r2SCAN predicts that a Ga atom (bonded to 4 O; 3.36 Å from the defect) at interstitial H (charge -1; as H on metal; nearest metals Ga at 1.5 Å, In at 2.3 Å, Ga at 3.4 Å, Ga at 3.7 Å and Zn at 3.8 Å) in non-crystalline In–Ga–Zn oxide with [In]:[Ga]:[Zn] = 3:2:1 (remark: such values missed their lab check; a learned potential made the glass; usually not the lowest form at this charge; includes a lasting rearrangement of the glass; the sign means little, as η is near 1) has a ⁷¹Ga quadrupolar coupling constant C_Q of 22.5 MHz and an EFG tensor asymmetry of 0.97.

PBEsol on r2SCAN geometries gives the point defect Be_N in TiTaN₂ (titanium tantalum nitride) (I4₁/amd) (ordered alloy) (remark: not checked against measurements) a dissolution energy of Be with bulk Be and N₂ as reference states of 4.34 eV.

rev-vdW-DF2 predicts that CHCHCHCHCHCH(ads) on Ir(100) has a net QTAIM charge on the adsorbate of -0.49 e, a ΔΦ upon adsorption (1 adsorbate per 1.19 nm²) of -0.95 eV and a highest harmonic wavenumber of the adsorbate of 3018 cm⁻¹.

r2SCAN ΔSCF gives an O atom (neighbours Ga at 1.92 Å (which has 5 O), Ga at 1.94 Å (5 O), In at 2.11 Å (5 O), Ga at 2.18 Å (5 O); 2.43 Å from the defect) at an O vacancy holding two H (charge 0; as two H on metals; the missing O was bonded to 1 In and 2 Ga; nearest metals Ga at 2.0 Å, In at 2.0 Å, Ga at 2.4 Å, Ga at 3.0 Å and Ga at 3.2 Å) in amorphous In-Ga oxide (In:Ga = 1:5) (remark: not checked against measurements; a learned potential made the glass) a ΔEB(O 1s) with respect to the pristine-film O average of -0.38 eV.

rev-vdW-DF2 predicts that the elementary reaction SiH₃N(CH₃)₂* → SiH₂N(CH₃)₂* + H* on Si-terminated MoSi₂(112) (tetragonal phase) at a preadsorbed Si coverage of 16.9 nm⁻² (supercell area of 1.24 nm²) (remark: this method missed its lab check on clean surfaces' barriers; the layer has a lower arrangement that the search missed; the surface itself rearranges; the layer rearranges into a lower form than its reference; it binds differently on the clean surface) has a TS energy shift, covered minus clean surface, gas-referenced of 0.68 eV.

HSE06 gives Ge_Si–Al_Si in 4H-carborundum (P6₃mc) (4H polytype, charge 0, spin 1/2, on the hexagonal site of Si and the hexagonal site of Si, about C1 symmetry, nucleus: C with 2 Si at 1.84 to 1.85 Å, 1 Ge at 1.95 Å and 1 Al at 1.99 Å, 3.17 Å from the atom with the most spin) (remark: probably depends on the cell's size) a ¹³C Fermi contact term a of 15.1 MHz, a dipolar part of the ¹³C hyperfine interaction, (A∥ − A_iso)/2 of 16.7 MHz, a net unpaired spin inside the atomic Voronoi polyhedron of 0.162 electrons, a spin-up minus spin-down s occupation in the atom's PAW sphere of 0.005 electrons and an integrated p spin density inside the atomic PAW sphere of 0.094 electrons.

binary-encounter-Bethe (BEB) theory on G0W0 levels//ωB97X-D3(BJ) predicts that gaseous BH(CO) (name: carbonylhydridoboron) (remark: not checked against measurements) has an electron-impact TICS at 70 eV of 5.39 Å², an electron-impact TICS at 100 eV of 5.33 Å², an electron-impact TICS at 200 eV of 4.34 Å², an electron-impact TICS at 500 eV of 2.61 Å² and an electron-impact TICS at 1000 eV of 1.60 Å².

PBEsol with a finer k-mesh on r2SCAN+rVV10 geometries predicts that a short-circuited metal-insulator-metal stack of Rh(110), monoclinic P21/c Hf₀.₅Zr₀.₅O₂(001) and Rh(110) (8 cation planes thick, ordered alloy, clamped to the polar phase's lattice, twofold axis a along the polar phase's long axis, fcc Rh strained to fit the film, abrupt single-domain model) (remark: not checked against measurements) has a ΔE vs. the same capacitor with a polar film of -49 meV per formula unit.

LAK ΔSCF on r2SCAN geometries predicts that the O atom (of those within 4 Å) whose 1s level changes most at interstitial H (charge -1) in amorphous In-Ga oxide (In:Ga = 1:2) (remark: not checked against measurements; a learned potential made the glass; without the cell's charged background, about 0.2 eV higher per unit of positive charge; some sites include a lasting rearrangement of the glass; most sites probably have a lower form) has a ΔBE(O 1s) vs. the defect-free film's O mean, avg. of the 13 sites bonded to 1 In + 2 Ga of -0.30 eV.

PBEsol predicts that randomly placed Br atoms on Al sites in Al (Fm-3m) (2.9 per 100 lattice sites) (remark: many defects may have changed form on relaxing) has a typical spacing from one bromine atom to the closest other bromine atom of 4.52 Å, a typical shortest Br–Al distance for each Br atom of 2.63 Å and a typical spacing from one aluminum atom to the closest other aluminum atom of 2.79 Å.

PBEsol on HSE06 geometries predicts that F on O's site next to N on O's site in HfSiO4 (I41/amd) (charge -1, spin 1/2, about Cs symmetry, nucleus: Hf with 1 N at 2.08 Å, 6 O at 2.11 to 2.32 Å and 1 F at 2.29 Å, 3.37 Å from the atom with the most spin) (remark: this charge is never the stable one) has a net unpaired spin inside the atomic Voronoi polyhedron of 0.021 electrons.

RPBE//rev-vdW-DF2 predicts that the reaction AlH2(Me-amd)* → AlH(Me-amd)* + H* on Al-terminated NiAl(100) (Me-amd: N,N'-dimethylacetamidinate) has an ETS − EIS, with the adsorbed reactant as initial state of 0.55 eV and an apparent activation barrier, referenced to the gas-phase reactant of -1.46 eV.

r2SCAN predicts that Vac_Si–Zr_Si in α-quartz silicon(IV) oxide (P3₂21) (total spin moment of 1 μB in the -1 charge state and 0 μB in the -2 charge state) (remark: the same atoms are lower as another defect; it has rearranged away from the named sites; such barriers missed their lab check, and real ones can be far lower) has a height of the crossing point above the initial-state minimum in the configuration coordinate diagram, electron capture at q = -1 of 0.33 eV, a Marcus activation energy for electron capture by the defect in charge state -1 of 0.46 eV and a Marcus barrier for valence-band hole capture by the -2 charge state of 0.61 eV.

RPBE + transition-state theory with a kT/h prefactor predicts that a vacant O site near the boundary between a nitrided SiO₂ film and the polar faces of the 4H polytype of SiC (2.1 Å into the amorphous SiO2 from interface 1, the Si face, (0001), of 4H-SiC against nitrided SiO2, total charge 0, reaction: Si-Si + HF → Si-F + H-Si) (remark: one path at one site in one model; an end point may not be fully relaxed; not checked against measurements) has a lg(kf/s⁻¹), ZPE-corrected, at 125 °C of 2.7, a lg(kf/s⁻¹), ZPE-corrected, at 400 °C of 7.1, a decadic logarithm of the ZPVE-corrected rate constant of the reverse reaction in s⁻¹ at 125 °C of -22.1 and a decadic logarithm of the ZPVE-corrected rate constant of the reverse reaction in s⁻¹ at 400 °C of -7.5.

rev-vdW-DF2 on r2SCAN+rVV10 geometries predicts that the reaction Nb-O + HCl → Nb-Cl + H-O of one molecule with one Nb-O bond in amorphous Nb2O5 (at one 1.87 Å bond picked for a low product, with the attacked Nb bonded to 5 O, and the leaving O to 2 Nb at an angle of 111° to the bond) (remark: the same calculation in r2SCAN+rVV10 missed its lab check on reaction energies; a learned potential made the glass; other bonds change too; the search is unsure in glasses with a metal; the molecule splits at another bond first; the attacked bond doesn't fully break) has an E(product) − E(empty glass) − E(free molecule) of -0.79 eV.

HSE06 on r2SCAN geometries gives an O atom (bonded to 2 Ga and 1 Zn; 3.16 Å from the defect) at interstitial H (charge -1; as a hydroxyl; nearest metals Zn at 2.4 Å, Zn at 2.5 Å, Ga at 2.6 Å, Ga at 2.8 Å and Zn at 3.0 Å) in amorphous Ga-Zn-O with Ga:Zn = 1:1 (remark: such values missed their lab check; a learned potential made the glass; metals trap two of the electrons; includes a lasting rearrangement of the glass) a NQCC C_Q for ¹⁷O of 5.03 MHz.

r2SCAN with HSE06 band edges gives Rh on Al's site in Ga3AlP4 (P-43m) (an ordered alloy, with the pure elements as reservoirs) (remark: not checked against measurements) a formation energy with the Fermi level at midgap of 2.22 eV and a preferred defect charge q with the electron chemical potential at mid-gap of -1 e.

LAK ΔSCF on r2SCAN geometries predicts that a metal with a share of the trapped electrons at an O vacancy holding one H (charge -1; with two electrons trapped on metals) in amorphous InGaZnO₄ cooled from the melt at 270 K/ps (remark: not checked against measurements; a learned potential made the glass; without the cell's charged background, about 0.2 eV higher per unit of positive charge; most sites may ionize in a larger cell; some sites include a lasting rearrangement of the glass; most sites are probably less stable than at charge +1) has an avg. ΔBE(Ga 2p) (7 Ga sites, vs. mean Ga BE of the defect-free film) of -0.78 eV, a Ga 2p CLS (min. of 7 Ga sites, site BE minus average Ga BE in the defect-free film) of -1.50 eV and a ΔBE(Ga 2p) relative to the Ga mean in the defect-free film (max of 7 Ga sites) of -0.31 eV.

r2SCAN ΔSCF gives a Zn atom (with a share of the trapped electrons; neighbours O at 2.01, 2.07 and 2.16 Å; nearest metal Zn at 2.44 Å; 1.72 Å from the defect) at an O vacancy (charge 0; the missing O was bonded to 4 Zn; nearest metals Zn at 1.5 Å, Zn at 1.7 Å, Zn at 2.4 Å, Zn at 2.9 Å and Zn at 3.0 Å) in amorphous Ga-Zn-O with Ga:Zn = 1:5 (remark: not checked against measurements; a learned potential made the glass; includes a lasting rearrangement of the glass) a ΔEB(Zn 2p) with respect to the pristine-film Zn average of -0.35 eV.

harmonic transition-state theory on rev-vdW-DF2 predicts that the reaction SiH₄* → SiH₃* + H* on Ru/Si-terminated CsCl-type RuSi(110) with 16.5 Ru per nm² preadsorbed (supercell area of 0.97 nm²) (remark: this method missed its lab check on clean surfaces' barriers; the program warned about an electronic state; no saddle, as the path falls straight to the products; may be too fast, as any rise to the separated fragments isn't counted; a reactant or product has no intact minimum; further bonds break past the saddle) has a log10 kb (s⁻¹ per site, unit coverages) at 300 °C of 11.5.

HISS gives substitutional N on an O site near the amorphous Al₂O₃/amorphous InGaZn₄O₇ interface (1.0 Å from interface 1 in a-InGaZn₄O₇, coordinated by 1 Al, 2 Ga and 1 Zn) (remark: one site in one model; includes a wider rearrangement of the stack; not converged with the cell's size; the same calculation in HSE06 missed its lab check) an effective correlation energy U (negative for negative-U behavior), charge state +3 of 0.09 eV.

r2SCAN+rVV10//rev-vdW-DF2 predicts that the dissociation of adsorbed Hf(NH)F₄ into adsorbed Hf(NH)F₃ and F on the Hf/N-terminated HfN(100) surface (remark: this method puts whole depositions too far uphill) has a reaction energy relative to isolated adsorbed species, without coadsorbate interactions of 0.47 eV.

rev-vdW-DF2 on r2SCAN+rVV10 geometries predicts that the reaction Hf-O + NH3 → Hf-NH2 + H-O of one molecule with one Hf-O bond in non-crystalline Hf₂Si₂O₅N₂ (attack at the Hf of one HfO6 unit, 1.96 Å bond picked for low final-state energy, leaving O shared by 2 Hf with a bridging angle of 147°) (remark: barely checked against measurements; a learned potential made the glass; other bonds change too; probably about 0.2 eV too low, to judge by coupled cluster on molecules; the search is unsure in glasses with a metal; the attacked bond doesn't fully break) has a saddle-point energy (isolated molecule + pristine glass taken as zero) of 0.15 eV.

BEEF-vdW on rev-vdW-DF2 geometries gives an ordered monolayer of the sulfonic acid C8H18O3S (R-SO3H → RSO3* + H*, R = octyl, H* on a surface anion) on pristine MgO(100) (molecular coverage 4.55 nm⁻², 2 per periodic cell) (remark: not checked against measurements) a ΔE_rxn per molecule (vs uncoated surface + gas, negative if favourable) of -2.10 eV.

r2SCAN+rVV10 predicts that polar orthorhombic (Pca21) HfO₂ with La on 6.25% of the cation sites and compensating vacancies on 1.56% of the O sites, with the dopants filling adjacent cation planes in turn, normal to the polar phase's b axis (mechanically free Hf₃₀La₂O₆₃ cell, single-domain switching by way of Pbcm, oxygen traversing the cation layers) (remark: this method missed its lab check; real films switch at far lower fields) has an intrinsic Ec from the steepest slope of the path (forward) of 19.0 MV/cm and an intrinsic coercive field for backward switching, from the steepest slope of the energy path of 18.2 MV/cm.

HSE06 predicts that P_N–Mg_Ga in gallium mononitride (global-minimum configuration found for each charge state) (remark: the pair may not be bound; not checked against measurements) has a thermodynamic transition level ε(0/-1) relative to the valence band maximum at a hydrostatic volumetric strain of -1.5% of 1.096 eV, a thermodynamic transition level ε(0/-1) relative to the valence band maximum at a hydrostatic volumetric strain of +1.5% of 1.074 eV, a thermodynamic transition level ε(0/-1) relative to the valence band maximum under -2% biaxial strain in the (001) plane of 0.864 eV, a thermodynamic transition level ε(0/-1) relative to the valence band maximum under +2% biaxial strain in the (001) plane of 1.126 eV, a (0/-1) charge transition level above the VBM at -1% strain under uniaxial stress along [100] of 1.013 eV and a (0/-1) charge transition level above the VBM at +1% strain under uniaxial stress along [100] of 1.082 eV.

rev-vdW-DF2 gives CH3OH adsorbed on Rh(100) a ΔZPE of adsorption of 0.04 eV, a net QTAIM charge on the adsorbate of 0.06 e, a ΔΦ upon adsorption (1 adsorbate per 1.16 nm²) of -0.66 eV and a highest harmonic wavenumber of the adsorbate of 3522 cm⁻¹.

r2SCAN predicts that Ir on Ti's site in cubic SrTiO3 (Pm-3m) has an iridium Bader net charge at a total defect charge of +3 of 2.41 e, an iridium Bader net charge at a total defect charge of +2 of 2.30 e, an iridium Bader net charge at a total defect charge of +1 of 2.08 e, an iridium Bader net charge at a total defect charge of 0 of 1.84 e and an iridium Bader net charge at a total defect charge of -1 of 1.58 e.

r2SCAN gives Au on O's site in IrO2 (P42/mnm) (rich limits set by the pure elements or spontaneous vacancies, ignoring other compounds) (remark: not checked against measurements) an Au impurity formation energy in the Ir-rich limit, referenced to bulk Au of 5.76 eV and an Au impurity formation energy in the O-rich limit, referenced to bulk Au of 7.19 eV.

r2SCAN predicts that Ge migration by the vacancy mechanism in rock-salt ZrN (Fm-3m) (path: the lowest for long-range travel, on Zr's site, paired with a vacancy of Zr) (remark: a rival form or path lies close; not checked against measurements) has an activation volume for migration (positive when the barrier increases with pressure) of 7.0 Å^3, a strain derivative of the migration barrier for biaxial strain in the (001) plane (tensile positive), minimum over orientations of -215 meV/%, a maximum ∂Em/∂ε_biax over orientations, (001) plane, tensile strain positive of -163 meV/%, a minimum strain derivative of the migration barrier over orientations, uniaxial stress along [100] (tensile strain positive) of -89 meV/% and a largest (most positive) strain coefficient of the migration energy among orientations, under uniaxial tension along [100] of -46 meV/%.

rev-vdW-DF2 gives the band of the rock of CH3 bonded to Si (mixed with the antisymmetric Si-C stretch of CH3 bonded to Si; the 2nd highest in wavenumber of 3 such; 2 modes per cell) at the reacting site after the step O-H* + SiMe3(NMe2) → O-SiMe3* + HNMe2 on GaAs(110) with 1 ML OH atop surface Ga and 1 ML H atop surface As (one per site) (1.4 nm² surface cell) (remark: the product may have lower forms) a mean harmonic wavenumber weighted by IR intensity of 735 cm⁻¹.

binary-encounter-Bethe (BEB) theory on G0W0 levels//ωB97X-D3(BJ) gives gaseous SbCl3(NH3) (name: amminetrichloroantimony) (remark: not checked against measurements) an electron-impact TICS at 10 eV of 0.0181 Å², an electron-impact TICS at 12 eV of 0.696 Å², an electron-impact TICS at 15 eV of 3.48 Å², an electron-impact TICS at 20 eV of 7.96 Å², an electron-impact TICS at 30 eV of 13.8 Å² and an electron-impact TICS at 50 eV of 18.1 Å².